Simulation summary

| Compound | Space group | System | Functional | Remark | Result |
|---|---|---|---|---|---|
| fourth intermediate in the aqueous cleavage of the Si-O bond of Si(OSiH3)2F-OSiH3 (a cluster model of SiO2) by water (helped by F⁻) | - | 3 further explicit waters, etchant at 1 mol/L, associative path; at this point: adduct | B3LYP-D4/C-PCM | - | Si–O(leaving group) distance 1.897 Å |
| ZnTe | #216 | shear plane (111), shear direction [11-2], remaining stresses zero | DFT (r2SCAN) | - | length of the most stretched Zn–Te bond at 17.5% shear strain 2.681 Å; length of the most stretched Zn–Te bond at 21% shear strain 2.691 Å; length of the most stretched Zn–Te bond at 24.5% shear strain 2.700 Å; length of the most stretched Zn–Te bond at 28% shear strain 2.710 Å; length of the most stretched Zn–Te bond at 31.5% shear strain 2.719 Å; length of the most stretched Zn–Te bond at 35% shear strain 2.732 Å |
| amorphous-phase ZrF4 | - | reaction Zr* + 4 F* + 4 Zn(C2H5)2(g) → Zr vacancy + Zr(C2H5)4(g) + 4 ZnF(C2H5)(g) at a top Zr atom (originally bonded to 6 F), 1.39 nm² supercell | rev-vdW-DF2//r²SCAN+rVV10 | r2SCAN+rVV10 missed its lab check on which materials etch; one site of one small amorphous model | overall reaction energy, normalised to the number of atoms removed 7.41 eV |
| single silicon adatom on a bare InAs(110) surface | - | - | r²SCAN+rVV10 | this method missed its lab check on barriers; a lower site may have been missed; the adatom is metastable, as it's lower once it enters or rearranges the surface | adatom migration barrier for hopping in the most favorable direction 0.614 eV; hopping diffusion barrier along the second easiest direction 1.017 eV |